Simulation summary

compound  case  theory  remark  ratio of mid-film to bulk polar displacement along the bulk polar direction [%]  magnitude of the in-plane cation–anion polar displacement at the film center [Å]  surface-normal component of the polar displacement at mid-thickness (cations vs. anions, toward the positive face) [Å]
a free-standing (001) film of 4 cation layers cut from polar orthorhombic (Pca21) HfO2  polar axis c, 1×2 cell, with 1 × (O²⁻ added on the positive face and O²⁻ taken off on the negative face) per 52 Å² cell  r2SCAN+rVV10  not checked against measurements; it may have no barrier to the lower form; only metastable  115  0.025  0.330